First-principles data

beta-Ga2O3 (C2/m), Be on Ga's site next to C on O's site, charge +3, on the Ga site with 6 O at 1.94 to 2.07 Å and the O site with 4 Ga at 1.87 to 2.07 Å, atom: C with 2 O at 1.30 Å and 1 Ga at 2.07 Å, part of the defect by r²SCAN ΔSCF (remark: such values missed their lab check) => initial-state term of ΔEB(C 1s) (reference: interstitial C, defect charge +4) -2.55 eV
bare Cu(111) slab, C atom (bonded to H, 2 C and Sc; one of 10 alike) of intact adsorbed ScCp3, coverage 1.14 per nm² by r²SCAN ΔSCF on r²SCAN+rVV10 geometries (remark: not checked against measurements; partly dissociated, with a bond stretched by over 18%) => initial-state part of the C 1s shift (relative to C bonded to H, 2 C and Sc in gaseous ScCp3, after adding the adsorbate-free surface's work function) 1.70 eV
(0001)-oriented hexagonal La₂O₃ with a hydroxylated surface carrying 10.0 OH sites per nm², C atom (in C3H8AlO2; bonded to H, O and 2 C) of the adsorbed product of the step O-AlMe(OiPr)* + H2O → O-Al(OH)(OiPr)* + CH4 (earlier: AlMe2(OiPr) monomer binds at O-H and loses Me as CH4), coverage 0.83 per nm² by r²SCAN ΔSCF on r²SCAN+rVV10 geometries (remark: not checked against measurements; one of several forms of this termination; the surface is metastable, as it has a lower form; the product may have lower forms) => initial-state part of the C 1s shift (relative to C bonded to H, O and 2 C in gaseous AlMe2(OiPr)) -0.47 eV
H-covered Ru(0001) (θ = 1 ML, fcc sites), C atom (in C12H33HfN4, which has no bond to the surface; bonded to 2 H, N and C; C-N 1.50 Å, C-C 1.51 Å; one of 3 alike) of reacted Hf(NEtMe)4 (turned into C12H33HfN4 (with H from the slab, with no bond to the surface)), coverage 0.63 per nm² by r²SCAN ΔSCF on r²SCAN+rVV10 geometries (remark: not checked against measurements; other products may be lower) => initial-state part of the C 1s shift (relative to C bonded to 2 H, N and C in gaseous Hf(NEtMe)4, after adding the adsorbate-free surface's work function) 2.30 eV